Simulation summary

When trigonal lithium niobate ((0001) in-plane biaxial strain of +1.5%) is calculated with PET-MAD-S 1.6 (machine-learned potential), the lowest optical phonon at the zone centre (negative if imaginary) is 146.6 cm⁻¹.